Crystal	Symmetry	Method	Net moment [μB/atom]
ThTe₄	P4/mcc	rev-vdW-DF2	0.0
RbCaBi	Pnma	DFT (r2SCAN)	0.0
LuO	Fm3̄m	DFT (r2SCAN)	0.0
TlSbSe2	P63mc	r2SCAN+rVV10	0.0
IrSc₂	Pnma	DFT (r2SCAN)	0.0
BiThTe	P4/nmm	DFT (r2SCAN)	0.0
BeTaB	P6̄m2	DFT-PBEsol	0.0
Re₂CrTi	Fm3̄m	DFT-PBE	0.0
NaSbB₆O₁₂	P3̄	r2SCAN+rVV10	0.0
KPd2H4	I4/mmm	r2SCAN+rVV10	0.0
TiGe₂TeF₆	Amm2	r2SCAN+D4	0.0
Al₃Pd₂Ru	P3̄m1	DFT (r2SCAN)	0.0
Sn₂ZrF₈	C2	rev-vdW-DF2	0.0
Al₄CaSr	F4̄3m	DFT (r2SCAN)	0.0
MoPoO₇Te	P3m1	r2SCAN+D4	0.0
VAlO₄	Fd3̄m	DFT (r2SCAN)	0.0